compound & symmetry & case & functional & net magnetic moment μ [μB/atom] \\
\hline
(101) tetragonal Al4 Cr1 surface & #87 & 12.1 Å thick film & hybrid DFT (HSE06) & 0.55 \\
monoclinic Ge1 Mn1 S4 & #12 & nanosheet, 2L & DFT (r2SCAN) & 0.49 \\
(010) orthorhombic Co1 Fe2 Mn2 surface & #69 & 7.9 Å thick film & DFT (PBEsol) & 1.82 \\
alpha-TiCl$_{3}$ & - & nanosheet, layer count 1 & r²SCAN+rVV10 & 0.25 \\